Computed values

cubic Zr₂LaKO₆ in Fm-3m was studied in LDA+U, where its Poisson's ratio (Hill average) equals 0.279, its longitudinal speed of sound in a polycrystal equals 7.456 km/s, its transverse speed of sound in a polycrystal equals 4.129 km/s and its elastic Debye temperature equals 573.0 K.